HfTi4Ru5 (P4/mmm) was studied in r2SCAN meta-GGA, where its average Bader volume of Hf equals 12.4 Å3, its average Bader volume of Ti equals 9.2 Å3 and its average Bader volume of Ru equals 20.0 Å3.

FeAlO(PO4) (P21/c) was studied in r²SCAN+U, where its K/μ equals 2.26, its longitudinal sound velocity equals 6.78 km s⁻¹, its S-wave velocity V<sub>S</sub> equals 3.57 km s⁻¹, its average elastic wave velocity v<sub>m</sub> equals 4.00 km s⁻¹, its Debye characteristic temperature equals 509 K and its theoretical minimum κ<sub>L</sub> equals 1.4 W/mK.

SrSbO2I (Cmcm) was studied in r2SCAN meta-GGA, where its EFG V<sub>zz</sub> (I) equals 8.55 ×10²¹ V/m², its η of the EFG at I equals 0.08, its unsigned quadrupole coupling constant (QCC) of I equals 142 MHz and its highest ν<sub>NQR</sub>(I) equals 42.6 MHz.

Within r2SCAN meta-GGA, Sc<sub>3</sub>TiIr<sub>4</sub> (P4/mmm, tetragonal) (remark: metallic, and in good metals electrons carry most of the heat) is found to have an electronic thermal conductivity from the Wiedemann–Franz law at 300 K of 53 W/mK, a K/μ of 2.27, a longitudinal sound velocity of 4.93 km s⁻¹, a S-wave velocity V<sub>S</sub> of 2.60 km s⁻¹, an average elastic wave velocity v<sub>m</sub> of 2.90 km s⁻¹, a Debye characteristic temperature of 342 K and a theoretical minimum κ<sub>L</sub> of 0.88 W/mK.

Within r2SCAN meta-GGA, La<sub>3</sub>Ni<sub>7</sub>Si<sub>4</sub> (C2/m, monoclinic) is found to have a plasma frequency of 2.66 eV, a v<sub>F</sub>,rms of 2.39 ×10⁵ m/s, a ρ<sub>0</sub> × λ of 18.5 ×10⁻¹⁶ Ω m², a minimum plasma frequency of 2.15 eV, a largest intraband plasma frequency of 3.02 eV and a ρ<sub>0λ</sub> along the best axis of 15.9 ×10⁻¹⁶ Ω m².

Within r²SCAN+rVV10, EuBrCl2 (Pm) is found to have a N(E<sub>F</sub>) of 0.58 per eV per atom.

Ca<sub>2</sub>IrZn<sub>7</sub> (P-4m2, tetragonal) was studied in r2SCAN meta-GGA, where its second-order elastic constant C<sub>11</sub> equals 86.0 GPa, its second-order elastic constant C<sub>12</sub> equals 67.1 GPa, its second-order elastic constant C<sub>13</sub> equals 63.4 GPa, its second-order elastic constant C<sub>33</sub> equals 120 GPa, its second-order elastic constant C<sub>44</sub> equals 36.9 GPa and its second-order elastic constant C<sub>66</sub> equals 32.3 GPa.

TmAl<sub>3</sub> (Pm-3m, cubic) was studied in r2SCAN meta-GGA, where its ε″ (interband, 0.5 eV) equals 4.5, its ε″ (interband, 0.75 eV) equals 6.8, its ε″ (interband, 1 eV) equals 12, its ε″ (interband, 1.25 eV) equals 16, its ε″ (interband, 1.5 eV) equals 17 and its ε″ (interband, 2 eV) equals 34.

Sc<sub>6</sub>ZrIn (P4/mmm, tetragonal) was studied in r2SCAN meta-GGA, where its second-order elastic constant C<sub>11</sub> equals 90.8 GPa, its second-order elastic constant C<sub>12</sub> equals 42.0 GPa, its second-order elastic constant C<sub>13</sub> equals 54.7 GPa, its second-order elastic constant C<sub>33</sub> equals 89.1 GPa, its second-order elastic constant C<sub>44</sub> equals 55.8 GPa and its second-order elastic constant C<sub>66</sub> equals 50.8 GPa.

Within r2SCAN meta-GGA, Ca<sub>3</sub>Pt<sub>2</sub>P<sub>4</sub> (C2/m, monoclinic) is found to have a volume-normalised absorption cross-section of a small spherical particle in water over 400–700 nm of 11 μm²/μm³ and a volume-normalised absorption cross-section of a small spherical particle in water over 700–1350 nm of 8.0 μm²/μm³.

Within r2SCAN meta-GGA, kappa-phase Zr<sub>9</sub>Mo<sub>4</sub>Ni is found to have a modulus of rigidity of 38.9 GPa, an elastic modulus (E) of 106 GPa, a Poisson's ratio σ of 0.37, a ρ<sub>calc</sub> of 7.42 g/cm3, a bulk modulus B of 135 GPa and a universal elastic anisotropy index of 0.03.

Within r2SCAN meta-GGA, MgIrGe (P-62m, hexagonal) is found to have a shortest Ir–Ge bond length of 2.50 Å and a shortest Mg–Ge bond length of 2.71 Å.

Within r2SCAN meta-GGA, TiRhIr<sub>2</sub> (P4/mmm, tetragonal) is found to have an EFG V<sub>zz</sub> (Ti) of -0.71 ×10²¹ V/m², a η of the EFG at Ti of 0.00, an unsigned quadrupole coupling constant (QCC) of Ti of 4.26 MHz, a highest ν<sub>NQR</sub>(Ti) of 0.913 MHz, an EFG V<sub>zz</sub> (Rh) of -2.35 ×10²¹ V/m² and a η of the EFG at Rh of 0.00.

Within r2SCAN meta-GGA, Nb<sub>4</sub>ZnC<sub>2</sub>S (P-6m2, hexagonal) is found to have a S 3p electron count per atom (filled states) of 4.5 and a centre of gravity of the occupied S 3p states with respect to the Fermi energy of -6.02 eV.

Hf<sub>2</sub>FePdCu<sub>2</sub>Al<sub>2</sub> (P-4m2, tetragonal) was studied in r2SCAN meta-GGA, where its EFG V<sub>zz</sub> (Hf) equals -1.23 ×10²¹ V/m², its η of the EFG at Hf equals 0.08, its unsigned quadrupole coupling constant (QCC) of Hf equals 100 MHz, its highest ν<sub>NQR</sub>(Hf) equals 21.4 MHz, its EFG V<sub>zz</sub> (Fe) equals 0.32 ×10²¹ V/m² and its η of the EFG at Fe equals 0.00.

NbNiRuZn (F-43m, cubic) was studied in r2SCAN meta-GGA, where its average net Bader charge per Nb atom equals 1.23 e, its average net Bader charge per Ni atom equals -0.42 e, its average net Bader charge per Ru atom equals -0.96 e and its average net Bader charge per Zn atom equals 0.15 e.

KTl<sub>3</sub>Br<sub>4</sub> (Cmmm, orthorhombic) was studied in r²SCAN+rVV10, where its conduction-band effective mass equals 0.37 mₑ.

Within r²SCAN+U+rVV10, PbMnBr<sub>6</sub> (P-31m, trigonal) is found to have a spin splitting between the valence band edges of 0.05 eV and an E<sub>CBM</sub>(opposite spin) − E<sub>CBM</sub> of 2.17 eV.

Within r2SCAN meta-GGA, ZrIrGa (P-62m, hexagonal) is found to have a plasma frequency of 3.51 eV, a v<sub>F</sub>,rms of 4.10 ×10⁵ m/s, a ρ<sub>0</sub> × λ of 18.2 ×10⁻¹⁶ Ω m², a minimum plasma frequency of 2.47 eV, a largest intraband plasma frequency of 4.98 eV and a ρ<sub>0λ</sub> along the best axis of 10.5 ×10⁻¹⁶ Ω m².

Within r²SCAN+rVV10, ZnAuTe<sub>2</sub> (I-42d, tetragonal) is found to have a Te 5p electron count per atom (filled states) of 4.7 and a centre of gravity of the occupied Te 5p states with respect to the Fermi energy of -2.85 eV.

Within r²SCAN+rVV10, NaPb2PuCl8 (P2/m) is found to have a magnetic moment of 0.42 μB/atom.

CsTlTe<sub>2</sub> (I4/mcm, tetragonal) was studied in r²SCAN+rVV10, where its band center ε_5s − E<sub>VBM</sub> of occupied Te states equals -10.16 eV, its Te 5p electron count per atom (filled states) equals 4.5 and its band center ε_5p − E<sub>VBM</sub> of occupied Te states equals -1.31 eV.

Within HSE06 hybrid DFT, BiTeSe<sub>3</sub> (P2<sub>1</sub>/m, monoclinic) is found to have a calculated band gap with SOC of 0.00 eV.

C14H7N3O6 (P2/c) was studied in r²SCAN+rVV10, where its shortest C–H bond length equals 1.08 Å, its shortest C–O bond length equals 1.21 Å, its shortest O–N bond length equals 1.22 Å, its NN C–C separation equals 1.38 Å and its shortest C–N bond length equals 1.40 Å.